First-principles data

r2SCAN predicts that Co4NiPd (No. 174) has a D_calc of 9.69 g/cc, a decomposition energy (negative if stable) of 64 meV per atom, an energy of cohesion of 4.57 eV/atom and an electronic density of states at the Fermi level N(EF) of 0.68 per eV per atom.
r2SCAN predicts that Be28Al3C14N3 (No. 44) has a D_calc of 2.60 g/cc, a decomposition energy (negative if stable) of 32 meV per atom and an energy of cohesion of 5.38 eV/atom.
PBE predicts that LiBOF2 (No. 9) has a D_calc of 2.12 g/cc, a decomposition energy (negative if stable) of 25 meV per atom and an energy of cohesion of 5.42 eV/atom.
r2SCAN predicts that Ni4BeH3 (I4mm) has a D_calc of 7.43 g/cc, an energy of cohesion of 3.77 eV/atom and an electronic density of states at the Fermi level N(EF) of 0.35 per eV per atom.
r2SCAN gives Ba2AsCl (No. 166) a D_calc of 4.34 g/cc, a decomposition energy (negative if stable) of -33 meV per atom and an energy of cohesion of 4.07 eV/atom.
r2SCAN gives Na3TaO4 (No. 15) a D_calc of 5.48 g/cc, a decomposition energy (negative if stable) of -95 meV per atom and an energy of cohesion of 5.33 eV/atom.
r2SCAN predicts that Sr5Mn5Zn4Ge10 (No. 82) has a D_calc of 5.60 g/cc, a decomposition energy (negative if stable) of 41 meV per atom, an energy of cohesion of 3.35 eV/atom and an electronic density of states at the Fermi level N(EF) of 0.37 per eV per atom.
r2SCAN+U gives BaMn5O6 (No. 5) a D_calc of 4.82 g/cc and a decomposition energy (negative if stable) of 80 meV per atom.
PBE predicts that RbMn4S4Cl (No. 65) has a D_calc of 2.91 g/cc, a decomposition energy (negative if stable) of 55 meV per atom and an energy of cohesion of 3.84 eV/atom.
r2SCAN+rVV10 predicts that BiAl2SbO6 (No. 2) has a D_calc of 5.70 g/cc, a decomposition energy (negative if stable) of 40 meV per atom and an energy of cohesion of 5.36 eV/atom.
r2SCAN predicts that FeCrSe2 (P-3m1) has a D_calc of 6.22 g/cc, a decomposition energy (negative if stable) of 133 meV per atom, an energy of cohesion of 3.79 eV/atom and an electronic density of states at the Fermi level N(EF) of 0.46 per eV per atom.
r2SCAN predicts that Mn18Al19Si17 (P4mm) has a D_calc of 5.09 g/cc, a decomposition energy (negative if stable) of 13 meV per atom, an energy of cohesion of 4.11 eV/atom and an electronic density of states at the Fermi level N(EF) of 0.22 per eV per atom.
r2SCAN+rVV10 predicts that PbNi3O6 (No. 12) has a D_calc of 6.58 g/cc and an energy of cohesion of 4.58 eV/atom.
PBE predicts that Na2H(OH) (No. 84) has a D_calc of 1.48 g/cc, a decomposition energy (negative if stable) of 28 meV per atom and an energy of cohesion of 2.81 eV/atom.
When CaCO3 (R-3c) is measured, the cohesive energy is 2849.3 kJ/mol (298 K, enthalpy of atomisation at 298.15 K). When CaCO3 (hexagonal) is measured, the density is 2.71 g/cm³ (single crystal). r2SCAN gives CaCO3 (P-1) a D_calc of 2.77 g/cc and an energy of cohesion of 6.07 eV/atom.
r2SCAN gives FeNiB2 (No. 26) a D_calc of 7.06 g/cc and an electronic density of states at the Fermi level N(EF) of 0.465 per eV per atom.